First-principles data

## Pd12CuSn3 [P4/mmm]
MACE-MPA-0 (machine-learned potential) results
lowest optical phonon frequency at Γ (imaginary shown as negative): 49.63 cm⁻¹

## hexagonal Au₂Sb₃ [#194]
DFT-r2SCAN results
lowest optical phonon frequency at Γ (imaginary shown as negative): 19.08 cm⁻¹

## IrCo3Ni2 [Amm2]
SevenNet-0 (machine-learned potential) results
lowest optical phonon frequency at Γ (imaginary shown as negative): 83.94 cm⁻¹

## monoclinic Cu₂CdPbS₃Te [#8]
PET-OMat-S (machine-learned potential) results
lowest optical phonon frequency at Γ (imaginary shown as negative): 48.66 cm⁻¹

## tetragonal CS₂ [#136]
DFT (LDA) results
lowest optical phonon frequency at Γ (imaginary shown as negative): 54.85 cm⁻¹

## cubic PtFe₁₅ [#221]
MACE-MPA-0 (machine-learned potential) results
lowest optical phonon frequency at Γ (imaginary shown as negative): 113.8 cm⁻¹

## cubic Au₃PS₄ [#215]
DFT-r2SCAN results
lowest optical phonon frequency at Γ (imaginary shown as negative): -35.41 cm⁻¹

## monoclinic InCrGaF₆ [#5]
PET-OMat-S (machine-learned potential) results
lowest optical phonon frequency at Γ (imaginary shown as negative): 54.26 cm⁻¹